DFT results

| Crystal | Space group | System | Method | Remark | A(¹¹⁵In) principal value (smallest in magnitude) [MHz] | Intermediate-magnitude principal value of the ¹¹⁵In hyperfine tensor [MHz] | Largest-magnitude principal value of the ¹¹⁵In hyperfine tensor [MHz] |
|---|---|---|---|---|---|---|---|
| cubic indium oxide | - | As$_{\mathrm{O}}$ center, charge +2, spin 1/2, about C1 symmetry, nucleus: In with 4 O at 2.06 to 2.17 Å and 1 As at 2.43 Å, 2.43 Å from the atom with the most spin | DFT-HSE06 | this charge is never the stable one; the isotropic part lacks core polarization | -102 | -110 | -117 |
| zincblende indium phosphide | F-43m, #216 | (Si$_{\mathrm{In}}$ + H$_{\mathrm{i}}$) complex, charge +1, spin 1/2, about C3v symmetry, nucleus: In with 4 P at 2.55 to 2.56 Å, 6.23 Å from the atom with the most spin, mean of 3 alike | DFT-HSE06 | this charge is never the stable one; the isotropic part lacks core polarization | 25.8 | 25.9 | 31.8 |